First-principles data

r2SCAN+rVV10 predicts that (I2)(AsF6) (C2/m, monoclinic) has an energy separation ΔE to the next valence band of 0.61 eV. r2SCAN+rVV10 gives CsRbI2 (P4/mmm) an energy separation ΔE to the next valence band of 0.08 eV. r²SCAN gives CaZr2F10 (C2/c, monoclinic) an energy separation ΔE to the next valence band of 0.00 eV. r2SCAN+rVV10 gives C12H8F12I2N2 (P-1, triclinic) an energy separation ΔE to the next valence band of 0.00 eV.